Computed values

Task: estimate the PBE0 result for Y on Zr's site next to a vacancy of O in monoclinic ZrO2 (space group P21/c) (remark: at or just beyond a band edge in HSE06).
Answer: charge-state transition level (-2/-1) referenced to the VBM 5.65 eV and charge-state transition level (-2/-1) under the CBM 0.32 eV

Q: What does r2SCAN with HSE06 band edges give for the point defect V(O) in tetragonal dysprosium orthoniobate (remark: further charges may be stable; 4f levels left out)?
A: The charge-state transition level (+1/+2) referenced to the VBM is 3.23 eV, the charge-state transition level (+1/+2) under the CBM is 2.23 eV, the charge-state transition level (0/+1) referenced to the VBM is 4.02 eV and the charge-state transition level (0/+1) under the CBM is 1.44 eV.

Task: estimate the r2SCAN with HSE06 band edges result for the point defect V(Sb) in CoSbS3 (space group Pnma) (remark: further charges may be stable).
Answer: charge-state transition level (-1/+1) referenced to the VBM 0.08 eV, charge-state transition level (-1/+1) under the CBM 0.98 eV, charge-state transition level (-3/-1) referenced to the VBM 0.65 eV and charge-state transition level (-3/-1) under the CBM 0.40 eV

Q: What does PBE0 give for the V(Sn)–H(i) center in rutile tin(IV) oxide (space group P42/mnm) (remark: the host may rearrange around v_Sn–H_i(0); v_Sn–H_i can rearrange into a lower defect)?
A: The charge-state transition level (-2/0) referenced to the VBM is 2.28 eV.

Task: estimate the DFT-HSE06 result for the point defect H(i) in La4N2Se3 (space group C2/c).
Answer: charge-state transition level (-1/+1) referenced to the VBM 1.90 eV and charge-state transition level (-1/+1) under the CBM 0.49 eV

Task: estimate the r2SCAN with HSE06 band edges result for Be on B's site in CaSn(BO3)2 (space group R-3).
Answer: charge-state transition level (-1/0) referenced to the VBM 1.95 eV and charge-state transition level (-1/0) under the CBM 3.93 eV

Q: What does DD-RSH-CAM give for O vacancy in BaNb2V2O11 (space group R-3m) (site 9d at 0.5 0 0.5) (remark: further charges may be stable; By its imaginary polar vibration the perfect crystal would distort at 0 K, and these numbers are for the undistorted form)?
A: The charge-state transition level (+1/+2) referenced to the VBM is 4.96 eV, the charge-state transition level (+1/+2) under the CBM is 0.00 eV, the charge-state transition level (0/+1) referenced to the VBM is 4.96 eV and the charge-state transition level (0/+1) under the CBM is 0.00 eV.

Task: estimate the DFT-HSE06 result for Li vacancy in LiCaYBr6 (space group P-31c) (remark: further charges may be stable).
Answer: charge-state transition level (0/+1) referenced to the VBM 0.59 eV, charge-state transition level (0/+1) under the CBM 4.63 eV, charge-state transition level (-1/0) referenced to the VBM 0.62 eV and charge-state transition level (-1/0) under the CBM 4.60 eV

Q: What does DFT-HSE06 give for the point defect V(Cu) in Cu2HgSiSe4 (space group Pmn21)?
A: The charge-state transition level (-1/0) referenced to the VBM is 0.04 eV and the charge-state transition level (-1/0) under the CBM is 1.01 eV.

Q: What does r2SCAN with HSE06 band edges give for As on Si's site in Ru2HfSi (space group Fm-3m)?
A: The charge-state transition level (0/+1) referenced to the VBM is 0.84 eV and the charge-state transition level (0/+1) under the CBM is 0.00 eV.

Task: estimate the r2SCAN+rVV10 with HSE06 band edges result for As vacancy in MgCdGe2As4 (space group I-4).
Answer: charge-state transition level (0/+1) referenced to the VBM 0.26 eV, charge-state transition level (0/+1) under the CBM 0.86 eV, charge-state transition level (-1/0) referenced to the VBM 0.39 eV and charge-state transition level (-1/0) under the CBM 0.72 eV

Q: What does DD-RSH-CAM give for the point defect Li(i) in cubic tricopper nitride?
A: The charge-state transition level (0/+1) referenced to the VBM is 1.26 eV and the charge-state transition level (0/+1) under the CBM is 0.02 eV.

Q: What does DFT-HSE06 give for the Sn(Hf)–Sn(Hf) center in monoclinic hafnium(IV) oxide?
A: The charge-state transition level (0/+1) referenced to the VBM is 0.20 eV, the charge-state transition level (0/+1) under the CBM is 5.49 eV, the charge-state transition level (-2/0) referenced to the VBM is 4.45 eV and the charge-state transition level (-2/0) under the CBM is 1.24 eV.

Task: estimate the DFT-HSE06 result for O vacancy in C13H20N2O (space group P-1).
Answer: charge-state transition level (0/+1) referenced to the VBM 0.63 eV, charge-state transition level (0/+1) under the CBM 4.66 eV, charge-state transition level (-1/0) referenced to the VBM 3.30 eV and charge-state transition level (-1/0) under the CBM 1.99 eV

Q: What does DD-RSH-CAM give for the point defect V(S) in ordered AgBSe0.5S1.5 (space group C2) (on the 4c site with fractional coordinates (0.26, 0.22, 0.35))?
A: The charge-state transition level (0/+2) referenced to the VBM is 1.23 eV, the charge-state transition level (0/+2) under the CBM is 1.80 eV, the charge-state transition level (-1/0) referenced to the VBM is 2.19 eV, the charge-state transition level (-1/0) under the CBM is 0.85 eV, the charge-state transition level (-2/-1) referenced to the VBM is 2.60 eV and the charge-state transition level (-2/-1) under the CBM is 0.44 eV.

Task: estimate the DD-RSH-CAM result for the point defect F(O) in Li2HPO3·H2O (space group P21/c) (Wyck. 4e, frac. coords [0.26, 0.14, 0.25]).
Answer: charge-state transition level (-1/+1) referenced to the VBM 5.95 eV and charge-state transition level (-1/+1) under the CBM 4.90 eV

Task: estimate the r2SCAN with HSE06 band edges result for As on Si's site in Si2ON2 (space group Cmc21) (remark: further charges may be stable).
Answer: charge-state transition level (-1/+1) referenced to the VBM 3.62 eV, charge-state transition level (-1/+1) under the CBM 2.99 eV, charge-state transition level (-3/-1) referenced to the VBM 5.63 eV and charge-state transition level (-3/-1) under the CBM 0.98 eV

Task: estimate the DD-RSH-CAM result for the point defect V(Se) in La2O2Se (lanthanum oxyselenide) (space group P-3m1).
Answer: charge-state transition level (+1/+2) referenced to the VBM 2.18 eV, charge-state transition level (+1/+2) under the CBM 1.75 eV, charge-state transition level (0/+1) referenced to the VBM 3.21 eV and charge-state transition level (0/+1) under the CBM 0.72 eV

Task: estimate the r2SCAN with HSE06 band edges result for the point defect Cu(i) in α-cuprous tetrachloroaluminate.
Answer: charge-state transition level (-1/+1) referenced to the VBM 2.77 eV and charge-state transition level (-1/+1) under the CBM 1.72 eV

Task: estimate the DD-RSH-CAM result for C on O's site in CaO2 (space group C2/c).
Answer: charge-state transition level (0/+2) referenced to the VBM 3.28 eV and charge-state transition level (0/+2) under the CBM 4.47 eV

Task: estimate the DD-RSH-CAM result for the point defect O(i) in hexagonal perovskite Ba5Ta4O15 (remark: further charges may be stable).
Answer: charge-state transition level (+3/+4) referenced to the VBM 0.45 eV, charge-state transition level (+3/+4) under the CBM 5.19 eV, charge-state transition level (+2/+3) referenced to the VBM 1.13 eV, charge-state transition level (+2/+3) under the CBM 4.50 eV, charge-state transition level (0/+2) referenced to the VBM 1.87 eV and charge-state transition level (0/+2) under the CBM 3.76 eV

Q: What does PBE0 give for the Mg(Al)–Zn(Al) center in alpha-aluminum(III) oxide (space group R-3c)?
A: The charge-state transition level (0/+1) referenced to the VBM is 0.78 eV, the charge-state transition level (-1/0) referenced to the VBM is 1.29 eV and the charge-state transition level (-2/-1) referenced to the VBM is 2.02 eV.

Q: What does DFT-HSE06 give for the point defect O(F) in KBi4F13 (space group I-4) (on the 2c site with fractional coordinates (0, 0.5, 0.25))?
A: The charge-state transition level (+1/+3) referenced to the VBM is 0.93 eV, the charge-state transition level (+1/+3) under the CBM is 5.67 eV, the charge-state transition level (0/+1) referenced to the VBM is 1.13 eV, the charge-state transition level (0/+1) under the CBM is 5.47 eV, the charge-state transition level (-1/0) referenced to the VBM is 1.35 eV and the charge-state transition level (-1/0) under the CBM is 5.26 eV.

Q: What does r2SCAN+rVV10 with HSE06 band edges give for the point defect Ba(Tb) in BaTb2S4 (space group Pnma) (on the 4c site with fractional coordinates (0.07, 0.25, 0.39)) (remark: further charges may be stable; 4f levels left out)?
A: The charge-state transition level (-1/0) referenced to the VBM is 0.54 eV and the charge-state transition level (-1/0) under the CBM is 2.04 eV.

Q: What does r2SCAN with HSE06 band edges give for the point defect N(Te) in ordered BeTe0.75Se0.25 (space group P-4m2) (2f site at (0.5, 0.5, 0.26))?
A: The charge-state transition level (-1/0) referenced to the VBM is 0.10 eV and the charge-state transition level (-1/0) under the CBM is 2.53 eV.

Q: What does DFT-HSE06 give for the point defect Cu(i) in MoO3 (molybdic anhydride) (space group P63/m) (remark: further charges may be stable)?
A: The charge-state transition level (+1/+2) referenced to the VBM is 1.63 eV, the charge-state transition level (+1/+2) under the CBM is 2.69 eV, the charge-state transition level (0/+1) referenced to the VBM is 3.69 eV and the charge-state transition level (0/+1) under the CBM is 0.63 eV.

Task: estimate the r2SCAN with HSE06 band edges result for Al on Zn's site in ZnRhF5 (space group C2/c) (remark: further charges may be stable).
Answer: charge-state transition level (0/+1) referenced to the VBM 1.98 eV and charge-state transition level (0/+1) under the CBM 1.25 eV

Q: What does DFT-HSE06 give for the point defect N(Te) in CsErCdTe3 (space group Cmcm) (Wyck. 8f, x/a = 0, y/b = 0.38, z/c = 0.54) (remark: 4f levels left out)?
A: The charge-state transition level (-1/+1) referenced to the VBM is 0.40 eV and the charge-state transition level (-1/+1) under the CBM is 1.79 eV.

Q: What does r2SCAN with HSE06 band edges give for O vacancy in TlVO(SO4)2 (space group P212121) (site 4a at 0.05 0.59 0.36) (remark: further charges may be stable)?
A: The charge-state transition level (+1/+2) referenced to the VBM is 1.64 eV and the charge-state transition level (+1/+2) under the CBM is 1.08 eV.

Task: estimate the r2SCAN+rVV10 with HSE06 band edges result for the point defect Te(Sb) in anti-Ruddlesden-Popper Ca4Sb2O (space group I4/mmm).
Answer: charge-state transition level (0/+1) referenced to the VBM 1.53 eV and charge-state transition level (0/+1) under the CBM 0.01 eV

Task: estimate the r2SCAN with HSE06 band edges result for interstitial H in TiFeRuSi (space group F-43m).
Answer: charge-state transition level (0/+1) referenced to the VBM 1.37 eV and charge-state transition level (0/+1) under the CBM 0.00 eV

Q: What does DFT-HSE06 give for Er on Sn's site in Sn(SO3)2 (space group P21/c) (remark: further charges may be stable; 4f levels left out)?
A: The charge-state transition level (-1/0) referenced to the VBM is 1.11 eV and the charge-state transition level (-1/0) under the CBM is 3.26 eV.